Calculated properties

formula; system; theory; remark; quadrupole coupling eQVzz/h of ⁶⁹Ga [MHz]; net spin on the atom (in its Voronoi cell) [electrons]
GaN (gallium nitride); Fe_Ga–Li_Ga center, charge -2, spin 5/2, about Cs symmetry, nucleus: Ga with 4 N at 1.93 to 1.96 Å, 3.21 Å from the atom with the most spin, mean of 2 alike; PBEsol on HSE06 geometries; -; -5.35; 0.014
beta-gallium oxide; Se_O defect, charge +3, spin 1/2, on the O site with 3 Ga at a mean 1.91 Å, about C1 symmetry, nucleus: Ga with 5 O at 1.88 to 2.02 Å and 1 Se at 2.89 Å, 2.89 Å from the atom with the most spin; PBEsol on HSE06 geometries; this charge is never the stable one; 17.9; 0.005